As1 Ga4 P1 Sb2 (space group P1), 58% unlike-species pairs, P1 ordering / LDA / formation energy: -0.2 eV per atom
Mg2 Se1 Te3 Zn2 (space group Fmm2) / PET-OMAD-S (machine-learned potential) / formation energy: -0.7 eV per atom
Al1 Bi2 O6 Ru1 (space group R3̄) / PBEsol / formation energy: -1.6 eV per atom
Al2 B1 Ga3 N6 (space group Cm) / LDA (remark: doubtful: it includes the strain energy of another functional's geometry) / formation energy: -1.3 eV per atom
Ca1 O6 Pb1 Zr2 (space group P4/mmm) / LDA / formation energy: -3.1 eV per atom
Mg3 S5 Te1 Zn3 (space group P3m1) / LDA (remark: doubtful: it includes the strain energy of another functional's geometry) / formation energy: -1.0 eV per atom
Ga1 O6 Sb1 Sr2 (space group P4/mmm) / optB88-vdW / formation energy: -2.5 eV per atom
Ga2 Lu1 Pd1 (space group Cmmm) / PBE / formation energy: -0.7 eV per atom
Ge1 Hf1 O8 Zr2 (space group Amm2) / LDA (remark: doubtful: it includes the strain energy of another functional's geometry) / formation energy: -3.3 eV per atom
calcium carbonate (space group P321) / r2SCAN / formation energy: -2.5 eV per atom [observed: CaCO3 (R-3c): formation enthalpy -1206.9 kJ/mol (298 K)]
GeSi3O8 (space group P3) / r2SCAN (remark: doubtful: it includes the strain energy of another functional's geometry) / formation energy: -2.7 eV per atom
C1 Si15 (space group Amm2) / AM05 (remark: doubtful: it includes the strain energy of another functional's geometry) / formation energy: 0.1 eV per atom
K2 Nb1 O6 Ta1 (space group P4/mmm) / PBE (remark: doubtful: it includes the strain energy of another functional's geometry) / formation energy: -2.6 eV per atom
As2 Ge2 P2 Pb1 Sn1 (space group Cm) / r2SCAN / formation energy: 0.1 eV per atom
Mo1 Ru4 Ta1 Ti2 (space group P4/mmm) / PET-OMat-S (machine-learned potential) / formation energy: -0.4 eV per atom
Ba2ZrTiO6 (space group P4/mmm), started as P4/mmm / BLYP / formation energy: -3.5 eV per atom